Simulation summary

Formula; System; Theory; Remark; Result
Ge vacancy near the heterointerface of Si0.5Ge0.5 coherently grown on Si(001); z = 7.8 Å into Si0.5Ge0.5, with z = 0 at interface 1, site surrounded by 2 Ge and 2 Si nearest neighbours; HSE06; "one site in one model; a nearby site is lower; a lower state of another sort isn't counted; this method missed its lab check"; "transition level above valence band of Si0.5Ge0.5 (0/-1) 0.34 eV; transition level below conduction band of Si0.5Ge0.5 (0/-1) 0.39 eV; transition level above valence band of Si (0/-1) 0.85 eV; transition level below conduction band of Si (0/-1) 0.27 eV; transition level above valence band of Si0.5Ge0.5 (-1/-2) 0.47 eV; transition level below conduction band of Si0.5Ge0.5 (-1/-2) 0.27 eV"
interstitial H near the interface of HfO2/SiO2 on Si0.5Ge0.5(001) strained to Si; 0.3 Å into the Si0.5Ge0.5 from interface 1, the upper (001) face of Si0.5Ge0.5 against SiO2, bonded to 1 Ge + 1 Si at charge +1, bonded to 1 Si at charge -1; TASK; "one site in one model; a metastable level in HSE06; a lower state of another sort isn't counted; the same calculation in HSE06 missed its lab check"; "transition level above valence band of Si0.5Ge0.5 (+1/0) 0.21 eV; transition level above valence band of Si0.5Ge0.5 (0/-1) 0.37 eV"
Ge dangling bond backed by two Si and one Ge near the interface of SiO2 on relaxed Si0.5Ge0.5(001); Si0.5Ge0.5 side of interface 1, d = 1.4 Å; r²SCAN; "one site in one model; the same calculation in HSE06 failed its lab check on Si and SiC"; transition level above valence band of Si0.5Ge0.5 (0/-1) 0.37 eV